Calculated properties

When Cu2AuSn (space group Pmmn) is calculated with r²SCAN, the magnetization M is 0.00 Bohr magnetons per atom. We ran r²SCAN on the scandium magnesium silicide ScMg2Si2 (space group P21/c, no. 14) and found that its mean atomic volume is 19.8 A^3/atom. We ran r²SCAN on ordered Sc0.6In0.4N (space group P-3m1, no. 164) and found that its ρ is 6.08 g/cm³, its E_hull (compound itself excluded from the hull) is 78 meV atom⁻¹ and its cohesive energy is 5.35 eV/atom. We ran r²SCAN+rVV10 on the titanium manganese nickel germanide Ti2MnNiGe2 (space group Pmn21, no. 31) and found that its mean atomic volume is 14.2 A^3/atom. We ran PBEsol+DMFT at 600 K with a fixed double counting, paramagnetic on the Co-Ga compound Co2Ga3 (space group I4/mmm, no. 139) (double counting: fixed, bands: pbesol, kelvin: 600) and found that its DMFT spectral gap in the paramagnetic state is 0.0 eV, its m*/m_band (DMFT) is 1.73, its γ per formula unit (DMFT) is 19.3 mJ/(mol K²), its largest long-lived local moment along one axis in paramagnetic DMFT is 0.54 μ_B and its largest unscreened (instantaneous) local moment along one axis within DMFT is 1.51 μ_B. When MgAuScSiS4 (space group R-3, no. 148) is calculated with r²SCAN+rVV10, the calculated E_gap is 0.00 eV. When Zn7Fe22O40 (space group P1) is calculated with r²SCAN+U, the shear modulus G is 71 GPa and the Young's modulus (Y) is 188 GPa. When Cu2MgSiTe3S (space group Cm, no. 8) is calculated with r²SCAN+rVV10, the mean atomic volume is 24.9 A^3/atom. We ran HSE06+D3 on the aluminum niobium molybdenum oxide AlNbMoO7 (space group P213, no. 198) and found that its calculated E_gap is 5.16 eV. When the tantalum ruthenium silicide TaRu16Si15 (space group Fm-3m, no. 225) is calculated with r²SCAN, the shear modulus G is 124 GPa and the Young's modulus (Y) is 325 GPa. We ran r²SCAN on the copper aluminum oxide Cu3AlO6 (space group Pmma, no. 51) and found that its ρ is 5.37 g/cm³, its E_hull (compound itself excluded from the hull) is 73 meV atom⁻¹, its cohesive energy is 4.46 eV/atom and its Fermi-level density of states is 0.31 per eV per atom. When Fe3GaO6 (space group R-3m) is calculated with r²SCAN+U, the magnetization M is 0.00 Bohr magnetons per atom. When SbAs (space group P213, no. 198) is calculated with r²SCAN, the formation energy is 0.03 eV/atom. We ran r²SCAN+rVV10 on C5H4 (space group P21/m, no. 11) and found that its shear modulus G is 32 GPa and its Young's modulus (Y) is 81 GPa. We ran r²SCAN+rVV10 on the scandium titanium phosphide ScTi4P5 (space group Cmcm, no. 63) and found that its formation energy is -1.37 eV/atom. When RaCu2O2 (space group I41/amd) is calculated with r²SCAN, the mean atomic volume is 17.5 A^3/atom.